Sc-Au-Sn compound Sc₄Au₃Sn [R-3m], Al-for-Sn substitution (Al(Sn)), 1 of 4 replaced by MACE-MPA-0 (machine-learned potential) -> substitutional energy 0.09 eV
gamma-TiAl [P4/mmm], Hf substituting for Ti, 1 in 16 by r2SCAN -> substitutional energy 0.22 eV
Nb3Zn [Pm-3n], Hg substituting for Zn, 1 in 8 by HSE06 -> substitutional energy 0.15 eV
TiRh7 [Fm-3m], Mg substituting for Ti, 1 in 4 by PBEsol (remark: doubtful) -> substitutional energy 1.38 eV